When PtInSn in P4/mmm is calculated with PET-OMat-S (machine-learned potential), the transverse speed of sound in a polycrystal is 1.447 km/s and the elastic Debye temperature is 171.3 K.

When Ta₃AlC₂ MAX phase (ε = +2% along [11̄00], all other strain components zero) is calculated with PET-MAD-S 1.6 (machine-learned potential), the energy relative to the unstrained cell is 4.164 meV/atom and the uniaxial stress, positive in tension is 5.155 GPa.

When ZnTiRh₂ in Fm3̄m is calculated with DFT (PBE), the volume is 14.2 Å³/atom.

We ran DFT (r2SCAN) on Nb₂CSi in Pmmn (pressure: 3 GPa) and found that its density of states within about 0.2 eV of the Fermi level is 0.540 states/eV per atom.

We ran DFT (PBEsol) on Pd₂Ni₂GeSi₃ in Pm (under biaxial strain of +0.5% in the (001) plane) and found that its calculated band gap is 0.00 eV.

We ran DFT (LDA) on TiPd4Te6Se4 in P3m1 (remark: doubtful: it includes the strain energy of another functional's geometry) and found that its energy of formation is -0.37 eV/atom.

When defect chalcopyrite cadmium gallium telluride is calculated with PBEsol+D3, the calculated smallest direct gap is 1.128 eV.

When Ni₃Fe in I4/mmm is calculated with EAM (force field), the energy relative to the Pm-3m structure is 49.12 meV/atom.

When CaCdBr4 in C2/m is calculated with PBEsol+D3, the lowest optical phonon at the zone centre (negative if imaginary) is 45.69 cm⁻¹.

We ran hybrid DFT (HSE06) on TiPtSe₂Te₂ in P3̄m1 (pressure: 3 GPa) and found that its largest spin moment on one atom is 0.295 μB.

We ran HSE03 on MgCdZnO₃ in Cm (shear strain of +3% between the [010] and [001] directions) and found that its calculated smallest direct gap is 2.185 eV.

When stannite Cu2CdSiTe4 in I-42m is calculated with PET-OMAD-S (machine-learned potential), the volume is 27.5 Å³/atom.